Simulation summary

## Sc2SiTe5 [P-1, No. 2]
r²SCAN+rVV10 results
net magnetic moment μ: 0.00 μB/atom